Calculated properties

Task: estimate the DFT-r2SCAN result for Sc2SiAs [Cmcm].
Answer: ΔHf -1.20 eV/atom

Task: estimate the DFT-r2SCAN result for Ba2Sb2O7 [Cmcm].
Answer: atomic volume 15.1 Å3/atom

Task: estimate the DFT-r2SCAN result for palmierite-type Sr3V2O8.
Answer: elongation ratio of the Wulff shape 1, flatness of the Wulff polyhedron 1.001, surface area fraction of the dominant form on the equilibrium crystal shape 42 %, area-weighted mean surface energy from the Wulff construction 0.73 J/m2, energy of formation of a 5 nm nanocrystal -3.044 eV/atom and sphericity Ψ of the equilibrium particle shape 0.95

Q: What does DFT-r2SCAN give for the (110) surface of BaNi2Al3 [Cmcm]?
A: The adsorption energy E_ads of F at the r2SCAN level is -2.295 eV.

Q: What does r²SCAN+rVV10 give for Al2CS [I-42d]?
A: The magnetization M is 0.00 μ_B/atom.

Task: estimate the DFT-r2SCAN result for Sc2GeTe [P63/mmc] (non-spin-polarized).
Answer: atomic volume 23.4 Å3/atom

Task: estimate the DFT-r2SCAN result for interstitial C in Zr2GeN [P63/mmc].
Answer: binding energy for single-C insertion -0.91 eV, relaxation volume of one C interstitial 8.6 Å3 and Δμ_tot of the cell upon incorporation of a single C atom 0.00 μB

Q: What does DFT-r2SCAN give for the Tb3Pt2Si3 (041) surface [Cmcm] (remark: perhaps lowered by a distortion)?
A: The surface energy γ is 1.27 J/m2.